{"compound": "Zr₂NaAsTe₂", "space_group": "No. 166", "method": "rev-vdW-DF2", "density of states within about 0.4 eV of the Fermi energy [states/eV per atom]": 0.315}
{"compound": "ZrTa4Nb3N8", "space_group": "P3m1", "system": "S substituting for N (site 6 of 8), 3.12% S", "method": "r²SCAN", "density of states within about 0.4 eV of the Fermi energy [states/eV per atom]": 0.210}
{"compound": "Ga₃Ti₁₀As₃", "space_group": "No. 189", "system": "neutral Ga_Ti defect (next to 3 As, 3 Ga and 2 Ti), 48-atom cell", "method": "HSE12", "density of states within about 0.4 eV of the Fermi energy [states/eV per atom]": 0.389}
{"compound": "Sn₃CuAu₄", "space_group": "No. 187", "system": "Cd_Cu defect, 1 in 4", "method": "optB86b-vdW", "density of states within about 0.4 eV of the Fermi energy [states/eV per atom]": 0.391}
{"compound": "Pt₂YSrP₂", "space_group": "No. 164", "system": "neutral Bᵢ defect, 24-atom cell", "method": "GGA-PBEsol", "density of states within about 0.4 eV of the Fermi energy [states/eV per atom]": 0.355}
{"compound": "Al₄AuRu₃", "space_group": "No. 47", "system": "Pd_Ru defect (14-fold site), 1 in 12", "method": "r2SCAN+rVV10", "density of states within about 0.4 eV of the Fermi energy [states/eV per atom]": 0.210}
{"compound": "ScPt3Ga3", "space_group": "R-3", "method": "LDA", "density of states within about 0.4 eV of the Fermi energy [states/eV per atom]": 0.291}
{"compound": "Sr2Ir2GaSi", "space_group": "P4mm", "system": "neutral Ir-on-Ga antisite, 24-atom cell", "method": "r2SCAN+SOC", "density of states within about 0.4 eV of the Fermi energy [states/eV per atom]": 0.439}
{"compound": "CoLa₆Te₂", "space_group": "No. 157", "system": "Ba_La defect (13-fold site), 1 in 18", "method": "r²SCAN", "density of states within about 0.4 eV of the Fermi energy [states/eV per atom]": 1.026}
{"compound": "Ni₉PtFe₂", "space_group": "No. 65", "method": "r²SCAN", "density of states within about 0.4 eV of the Fermi energy [states/eV per atom]": 0.855, "electron spin polarization in an energy window around EF [%]": -64.30, "maximum local spin moment [μ_B]": 3.142}
{"compound": "Y₈Sb₃Te₄", "space_group": "No. 12", "method": "GGA-PBEsol", "density of states within about 0.4 eV of the Fermi energy [states/eV per atom]": 0.466}
{"compound": "AlFeRu₂", "space_group": "No. 166", "system": "Cu_Fe defect, 1 in 8", "method": "r²SCAN", "density of states within about 0.4 eV of the Fermi energy [states/eV per atom]": 0.623, "electron spin polarization in an energy window around EF [%]": 8.90, "total magnetization of the cell [μ_B]": 3.621, "maximum local spin moment [μ_B]": 3.071}
{"compound": "Zr2Zn3In3", "space_group": "Pmmm", "system": "Hf substituting for Zr, 1 in 8", "method": "HISS", "density of states within about 0.4 eV of the Fermi energy [states/eV per atom]": 0.228}
{"compound": "NbTa₃Y₂Ge₄", "space_group": "No. 21", "method": "GGA-PBEsol", "remark": "doubtful: it relaxed to a cell whose proportions differ from the given one's by over 8%", "density of states within about 0.4 eV of the Fermi energy [states/eV per atom]": 0.321, "energy of mixing ΔE_mix (reference states: YTa₂Ge₂ and YNb₂Ge₂, both in space group I4/mmm) [meV/atom]": -0.087}
{"compound": "NiB₄", "space_group": "No. 166", "system": "P_B defect (7-fold site), 1 in 52", "method": "r²SCAN", "density of states within about 0.4 eV of the Fermi energy [states/eV per atom]": 0.165}
{"compound": "Ag₂LaSrGe₂", "space_group": "No. 164", "system": "neutral Cᵢ defect, 24-atom cell", "method": "TM", "density of states within about 0.4 eV of the Fermi energy [states/eV per atom]": 0.452}